| crystal | space group | case | functional | result |
|---|---|---|---|---|
| Al$_2$Pt$_2$LaZn | P$\bar{3}$m1, trigonal | - | PBEsol | elastic stiffness constant C$_{33}$ 128.2 GPa; elastic stiffness constant C$_{44}$ 25.82 GPa; ν$_H$ 0.368; longitudinal wave velocity of the polycrystalline aggregate 4.024 km s⁻¹; transverse sound velocity v$_t$ of the polycrystalline aggregate 1.840 km s⁻¹; θ$_D$ from elastic constants 233.1 K |
| Ca2RuGaN | P4/mmm | - | HSE06 | elastic stiffness constant C$_{33}$ 384.1 GPa; elastic stiffness constant C$_{44}$ 54.72 GPa; ν$_H$ 0.249; longitudinal wave velocity of the polycrystalline aggregate 5.709 km s⁻¹; transverse sound velocity v$_t$ of the polycrystalline aggregate 3.299 km s⁻¹; θ$_D$ from elastic constants 411.2 K |
| MoSi$_2$C$_3$ | P6$_3$mc, hexagonal | - | HSE06 | elastic stiffness constant C$_{33}$ 520.9 GPa; elastic stiffness constant C$_{44}$ 112.3 GPa; ν$_H$ 0.247; longitudinal wave velocity of the polycrystalline aggregate 9.509 km s⁻¹; transverse sound velocity v$_t$ of the polycrystalline aggregate 5.514 km s⁻¹; θ$_D$ from elastic constants 817.6 K |
| ZnMgAu$_2$ | P4/mmm, tetragonal | - | PBEsol | elastic stiffness constant C$_{33}$ 116.4 GPa; elastic stiffness constant C$_{44}$ 60.08 GPa; ν$_H$ 0.384 |
| GaBNAs | P$\bar{6}$m2, hexagonal | - | rev-vdW-DF2 | elastic stiffness constant C$_{33}$ 23.67 GPa; elastic stiffness constant C$_{44}$ 5.90 GPa; ν$_H$ 0.252 |
| Mo$_2$Ti$_2$S$_5$Te$_3$ | P3m1, trigonal | - | HSE06+D3(BJ) | elastic stiffness constant C$_{33}$ 79.79 GPa; elastic stiffness constant C$_{44}$ 19.39 GPa; ν$_H$ 0.296 |
| Mg$_2$Rb$_2$AsSb | P4mm, tetragonal | - | N12 | elastic stiffness constant C$_{33}$ 22.83 GPa; elastic stiffness constant C$_{44}$ 10.33 GPa; ν$_H$ 0.199; longitudinal wave velocity of the polycrystalline aggregate 3.230 km s⁻¹; transverse sound velocity v$_t$ of the polycrystalline aggregate 1.980 km s⁻¹; θ$_D$ from elastic constants 207.7 K |
| Rb$_4$SeTe | R$\bar{3}$m, rhombohedral | - | HSE06 | elastic stiffness constant C$_{33}$ 21.34 GPa; elastic stiffness constant C$_{44}$ 6.88 GPa; ν$_H$ 0.299; longitudinal wave velocity of the polycrystalline aggregate 2.611 km s⁻¹; transverse sound velocity v$_t$ of the polycrystalline aggregate 1.398 km s⁻¹; θ$_D$ from elastic constants 128.0 K |
| delafossite AlAgO$_2$ | R$\bar{3}$m, rhombohedral | at 12 GPa | r²SCAN | elastic stiffness constant C$_{33}$ 631.6 GPa; elastic stiffness constant C$_{44}$ 6.45 GPa; ν$_H$ 0.380 |
| Ag$_4$CaSb$_2$ | R$\bar{3}$m, rhombohedral | - | HSE06 | elastic stiffness constant C$_{33}$ 76.76 GPa; elastic stiffness constant C$_{44}$ 11.96 GPa; ν$_H$ 0.354; longitudinal wave velocity of the polycrystalline aggregate 3.244 km s⁻¹; transverse sound velocity v$_t$ of the polycrystalline aggregate 1.542 km s⁻¹; θ$_D$ from elastic constants 182.6 K |
| Al$_2$ZnCuAu$_2$Sc$_2$ | P$\bar{4}$m2, tetragonal | - | PBEsol | elastic stiffness constant C$_{33}$ 134.9 GPa; elastic stiffness constant C$_{44}$ 63.26 GPa; ν$_H$ 0.366; longitudinal wave velocity of the polycrystalline aggregate 4.422 km s⁻¹; transverse sound velocity v$_t$ of the polycrystalline aggregate 2.035 km s⁻¹; θ$_D$ from elastic constants 269.8 K |
| LaAu2Ga2 | I4/mmm | - | SOGGA | elastic stiffness constant C$_{33}$ 152.3 GPa; elastic stiffness constant C$_{44}$ 39.22 GPa; ν$_H$ 0.357; longitudinal wave velocity of the polycrystalline aggregate 3.680 km s⁻¹; transverse sound velocity v$_t$ of the polycrystalline aggregate 1.733 km s⁻¹; θ$_D$ from elastic constants 213.8 K |
| Ca2LaAlN | P4/mmm | - | PBEsol | elastic stiffness constant C$_{33}$ 120.1 GPa; elastic stiffness constant C$_{44}$ 44.49 GPa; unscreened plasma energy averaged over polarisation directions 2.891 eV; intraband plasma frequency ω$_p$ (E ∥ ab) 2.995 eV; intraband plasma energy for polarisation parallel to the c axis 2.670 eV; mean ρ$_0$ × λ over crystal directions 17.63 10⁻¹⁶ Ω m² |
| RhAuO$_2$ | R$\bar{3}$m, rhombohedral | - | PBEsol | elastic stiffness constant C$_{33}$ 380.0 GPa; elastic stiffness constant C$_{44}$ 32.10 GPa; ν$_H$ 0.382; longitudinal wave velocity of the polycrystalline aggregate 4.848 km s⁻¹; transverse sound velocity v$_t$ of the polycrystalline aggregate 2.117 km s⁻¹; θ$_D$ from elastic constants 306.7 K |
| AlAgS$_2$ | P3m1, trigonal | - | PBEsol | elastic stiffness constant C$_{33}$ 196.7 GPa; elastic stiffness constant C$_{44}$ 24.16 GPa; ν$_H$ 0.321; longitudinal wave velocity of the polycrystalline aggregate 5.418 km s⁻¹; transverse sound velocity v$_t$ of the polycrystalline aggregate 2.780 km s⁻¹; θ$_D$ from elastic constants 354.7 K |
| Rh$_2$MgB$_2$ | I4/mmm, tetragonal | - | PBEsol | elastic stiffness constant C$_{33}$ 273.5 GPa; elastic stiffness constant C$_{44}$ 84.99 GPa; unscreened plasma energy averaged over polarisation directions 3.501 eV; intraband plasma frequency ω$_p$ (E ∥ ab) 3.728 eV; intraband plasma energy for polarisation parallel to the c axis 2.997 eV; mean ρ$_0$ × λ over crystal directions 26.12 10⁻¹⁶ Ω m² |
| CaZnSi | I41md | - | PBEsol | elastic stiffness constant C$_{33}$ 151.8 GPa; elastic stiffness constant C$_{44}$ 40.40 GPa; unscreened plasma energy averaged over polarisation directions 3.604 eV; intraband plasma frequency ω$_p$ (E ∥ ab) 4.162 eV; intraband plasma energy for polarisation parallel to the c axis 2.078 eV; mean ρ$_0$ × λ over crystal directions 18.49 10⁻¹⁶ Ω m² |
| Sn$_3$Ge$_3$Si$_2$ | P3m1, trigonal | - | LDA | elastic stiffness constant C$_{33}$ 144.6 GPa; elastic stiffness constant C$_{44}$ 35.25 GPa; ν$_H$ 0.233; Vickers hardness H$_V$ from an empirical formula 6.259 GPa; longitudinal wave velocity of the polycrystalline aggregate 4.788 km s⁻¹; transverse sound velocity v$_t$ of the polycrystalline aggregate 2.824 km s⁻¹ |
| Ta2VMo2 | R-3m | - | PBEsol | elastic stiffness constant C$_{33}$ 299.8 GPa; elastic stiffness constant C$_{44}$ 93.11 GPa; ν$_H$ 0.355; longitudinal wave velocity of the polycrystalline aggregate 5.077 km s⁻¹; transverse sound velocity v$_t$ of the polycrystalline aggregate 2.407 km s⁻¹; θ$_D$ from elastic constants 322.0 K |
| CuAgSn | P4/nmm | - | PBEsol | elastic stiffness constant C$_{33}$ 139.9 GPa; elastic stiffness constant C$_{44}$ 5.76 GPa; unscreened plasma energy averaged over polarisation directions 7.570 eV; intraband plasma frequency ω$_p$ (E ∥ ab) 7.874 eV; intraband plasma energy for polarisation parallel to the c axis 6.921 eV; mean ρ$_0$ × λ over crystal directions 9.449 10⁻¹⁶ Ω m² |
| V$_2$Ta$_2$CN | P3m1, trigonal | - | PBEsol | elastic stiffness constant C$_{33}$ 467.8 GPa; elastic stiffness constant C$_{44}$ 102.0 GPa; unscreened plasma energy averaged over polarisation directions 4.168 eV; intraband plasma frequency ω$_p$ (E ∥ ab) 4.072 eV; intraband plasma energy for polarisation parallel to the c axis 4.353 eV; mean ρ$_0$ × λ over crystal directions 12.36 10⁻¹⁶ Ω m² |
| Zr4Ta4HgAu3 | I4mm | - | PBEsol | elastic stiffness constant C$_{33}$ 221.6 GPa; elastic stiffness constant C$_{44}$ 68.73 GPa; ν$_H$ 0.336; longitudinal wave velocity of the polycrystalline aggregate 4.131 km s⁻¹; transverse sound velocity v$_t$ of the polycrystalline aggregate 2.051 km s⁻¹; θ$_D$ from elastic constants 257.3 K |
| Sr$_2$SeTe | R$\bar{3}$m, rhombohedral | - | r²SCAN | elastic stiffness constant C$_{33}$ 65.22 GPa; elastic stiffness constant C$_{44}$ 32.69 GPa; ν$_H$ 0.232; longitudinal wave velocity of the polycrystalline aggregate 3.988 km s⁻¹; transverse sound velocity v$_t$ of the polycrystalline aggregate 2.357 km s⁻¹; θ$_D$ from elastic constants 239.4 K |
| Pd$_3$NiIr$_4$Si$_4$ | I$\bar{4}$2m, tetragonal | - | r²SCAN | elastic stiffness constant C$_{33}$ 379.6 GPa; elastic stiffness constant C$_{44}$ 56.27 GPa; ν$_H$ 0.375; longitudinal wave velocity of the polycrystalline aggregate 4.671 km s⁻¹; transverse sound velocity v$_t$ of the polycrystalline aggregate 2.090 km s⁻¹; θ$_D$ from elastic constants 292.8 K |